Calculated properties

YAlGaN3 (space group Cc, No. 9) was studied in GGA-PBE (remark: doubtful: it includes the strain energy of another functional's geometry), where its enthalpy of mixing ΔH_mix from the Cmc21 end members YAl2N3 and YGa2N3 equals 0.312 meV per atom.